DFT results

We ran hybrid DFT (HSE06) on KEuBr3 (Cmcm) and found that its theoretical bandgap is 3.22 eV.
We ran DFT (r2SCAN) on Mn5Co6Ru (Cmmm) and found that its volume per atom is 11.9 A^3/atom.